Computed values

W in Im-3m, ordered alloy with Y on 1 of 16 W sites, W15Y cell in Pm-3m, no net charge, uniaxial-stress tension in [100], other stress components zero by PBEsol => true tensile stress (at 1% tensile strain) 3.67 GPa, true tensile stress (at 2.5% tensile strain) 8.82 GPa, true tensile stress (at 5% tensile strain) 16.2 GPa, true tensile stress (at 7.5% tensile strain) 21.5 GPa, true tensile stress (at 10% tensile strain) 24.9 GPa, true tensile stress (at 12.5% tensile strain) 26.4 GPa